Calculated properties

Formula & Space group & Case & Method & Bulk modulus [GPa] \\
\hline
Ni$_4$Cr & I4/m, No. 87 & - & MEAM (force field) & 187 \\
GaTa$_2$C & R$\bar{3}$m, No. 166 & - & hybrid DFT (HSE06) & 190 \\
In$_2$TaZr$_3$C$_2$ & P3m1, No. 156 & - & hybrid DFT (HSE06) & 143 \\
Pt$_3$Hf$_5$ & P4/mmm, No. 123 & - & PET-OMat-S (machine-learned potential) & 152 \\
Al$_4$GaP$_5$ & I$\bar{4}$m2, No. 119 & - & GFN1-xTB (tight binding) & 67 \\
Zn$_3$CuBa & Pm$\bar{3}$m, No. 221 & using the BaPtZn$_3$ cell parameters & hybrid DFT (HSE06) & 34 \\
Ge$_4$SSe$_2$Te & P2/m, No. 10 & - & SevenNet-l3i5 (machine-learned potential) & 53 \\
GaMg$_3$N$_3$ & P6$_3$/mmc, No. 194 & - & DFT (r2SCAN) & 102 \\